Computed values

Task: estimate the LDA result for tetragonal La<sub>2</sub>Sc<sub>4</sub>Ge<sub>3</sub>O<sub>2</sub> (No. 139) (remark: doubtful: it includes the strain energy of another functional's geometry).
Answer: E<sub>form</sub> -1.80 eV atom⁻¹

Q: What does PBEsol give for InGaPSb (P3m1)?
A: The near-Fermi-level density of states (DOS, window half-width ≈ 0.4 eV) is 0.197 states/eV per atom.

Q: What does SevenNet-l3i5 (machine-learned potential) give for triclinic Mg<sub>4</sub>Pb<sub>4</sub>TeS<sub>3</sub>Se<sub>4</sub> (No. 1)?
A: The VRH shear modulus G is 21.89 GPa, the VRH Young's modulus is 56.45 GPa, the largest normal-mode wavenumber at the simulation cell's Brillouin-zone center is 250.9 cm^-1, the excess enthalpy over a mechanical mixture of C2/m MgPbSSe and C2/m MgPbTeSe is 4.625 meV atom⁻¹, the polycrystalline Poisson's ratio ν (Hill average) is 0.289 and the polycrystalline P-wave velocity is 3.499 km s⁻¹.

Task: estimate the WC result for the (111) surface of Rb2RuI6 (Fm-3m) (19.1 Å film).
Answer: magnetization M 0.22 μ_B/atom